We ran r2SCAN+rVV10 on cubic LaCd(110)/h-YInO3(11-20) and found that its shortest nearest-neighbor distance across the interface is 2.20 Å and its interface dipole is 0.15 eV.

When oP10-CrB4(100)/trigonal La2O3(0001) is calculated with r2SCAN+rVV10, the shortest nearest-neighbor distance across the interface is 1.86 Å and the interface dipole is 0.95 eV.

We ran r2SCAN+rVV10 on cubic SrPd2(100)/orthorhombic InVO4(011) and found that its shortest nearest-neighbor distance across the interface is 2.39 Å and its interface dipole is -2.72 eV.

We ran r2SCAN+rVV10 on tetragonal Hf3Te2(001)/rhombohedral ZnGeO3(0001) and found that its shortest nearest-neighbor distance across the interface is 2.83 Å and its interface dipole is -0.61 eV.

We ran r2SCAN+rVV10 on P63/mmc Ti3SiC2(0001) on Fd-3m Ge(111) and found that its shortest nearest-neighbor distance across the interface is 2.56 Å and its interface dipole is -0.02 eV.

When rock-salt NdS(100)/rock-salt NiO(100) is calculated with r2SCAN+rVV10, the shortest nearest-neighbor distance across the interface is 2.35 Å and the interface dipole is -1.49 eV.

When orthorhombic PtSi(100)/rhombohedral Bi4Te3(10-11) is calculated with r2SCAN+rVV10, the shortest nearest-neighbor distance across the interface is 2.56 Å and the interface dipole is 0.50 eV.

When Fm-3m TiC(100) on I-42d AgGaS2(110) is calculated with r2SCAN+rVV10, the shortest nearest-neighbor distance across the interface is 2.13 Å and the interface dipole is -1.11 eV.